First-principles data

Calculations on CdBiS2I (C2/m) with DFT-PBEsol yield a me* of 0.28 m_e. Calculations on GaAl3As2PSb (Pm) ((001) in-plane biaxial strain of -1%) with DFT-r2SCAN yield a strain-induced change in total energy of 2.419 meV/atom and a direction-averaged in-plane stress σip (positive for tension) of -1.656 GPa. With DFT (LDA), we obtain for PbZnSn2Se4 (C2/m) an average volume per atom of 24.1 Å³/atom. With DFT-r2SCAN, we obtain for NbCdGa2 (P4/mmm) a volumetric mass density of 8.415 g/cm^3, a ⟨dNN⟩ of 2.854 Å, an a-axis length of 4.189 Å, a unit cell dimension c of 3.877 Å and a mean bond length between the Nb site and its 12 nearest neighbours of 2.890 Å. With HISS, we obtain for InAl2N3 (P3m1) ((10-10) in-plane biaxial strain of +1.5%) a calculated band gap Eg of 2.68 eV. With PET-OMat-S (machine-learned potential), we obtain for TaTiMo2P4 (Amm2) an average volume per atom of 15.0 Å³/atom. With SCAN+rVV10, we obtain for CaMg2S3 (Immm) a reciprocal of the direction-averaged inverse hole effective mass of 0.564 m_e. Calculations on K2CaTa2O7 (I4/mmm) with r2SCAN+D3(BJ) yield an average volume per atom of 14.0 Å³/atom. Calculations on La2Mn2O3Te2 (I4/mmm) (using the La2Mn2O3Se2 cell parameters) with DFT-HSE06 yield a total magnetic moment per atom of 0.00 μB/atom. With DFT-PBEsol, we obtain for baddeleyite-type titania ([100], [010] shear strain component = +4.5%) a static dielectric constant of 27.6. Experimentally, unstrained TiO2 (rutile, P42/mnm) has a static permittivity of 100 (static). Calculations on InPOTeSe2 (P1) with DFT (LDA) (remark: doubtful: it includes the strain energy of another functional's geometry) yield a ΔEf of -0.58 eV atom⁻¹. Calculations on CoAl3 (P4/mmm) with EAM (force field) yield a lowest q = 0 optical phonon frequency ν_opt (minus sign if imaginary) of 134.4 cm^-1. Calculations on Mn2CdGe (I4mm) with DFT-PBEsol yield a lowest q = 0 optical phonon frequency ν_opt (minus sign if imaginary) of 74.12 cm^-1. Calculations on Ba2ZrTiSe6 (Fm-3m) with DFT-PBEsol yield an average volume per atom of 26.3 Å³/atom. With SevenNet-l3i5 (machine-learned potential), we obtain for LaScPt2Ge2 (P-3m1) an incompressibility of 107 GPa. Calculations on Ti3S2Se4 (P3m1) with DFT (LDA) yield a mean density of states in a window of roughly ±0.2 eV centred on EF of 0.319 states/eV per atom. Calculations on CsCoS2 (Immm) ([001] axis strained by -3.6%, remaining dimensions unchanged) with PBEsol+DMFT yield a max. long-lived d moment (PM state) of 0.665 Bohr magnetons, a largest instantaneous d-shell magnetic moment of 1.661 Bohr magnetons and a mass enhancement m*/m of 1.644. With DFT-r2SCAN, we obtain for La2AgP2O (C2/m) a me* of 0.34 m_e. Calculations on Ni6GeSi2 (P-6) with SevenNet-l3i5 (machine-learned potential) (remark: doubtful: it relaxed to a cell whose proportions differ from the given one's by over 8%) yield a ΔEf of -0.50 eV atom⁻¹. Calculations on Ru2GeAl (P4/mmm) with DFT-HSE06 yield a Debye temperature derived from elastic moduli of 493.0 K. Calculations on Al2SbAs (P4/mmm) with DFT (LDA) yield a mean density of states in a window of roughly ±0.4 eV centred on EF of 0.441 states/eV per atom and a maximum zone-centre phonon frequency ω_max of the modelled cell of 275.4 cm^-1. With DFT-PBEsol, we obtain for BaCdH2O2F2 (Pm) (remark: without LO-TO splitting) a top zone-centre optical mode of 3333 cm^-1. With vdW-DF3-opt1, we obtain for B3N2P (I-4m2) an average volume per atom of 7.7 Å³/atom. Calculations on AlSn3Cu2 (Fmm2) (uniaxial [010] strain of -1.2%) with DFT-PBEsol yield a lowest q = 0 optical phonon frequency ν_opt (minus sign if imaginary) of 74.31 cm^-1.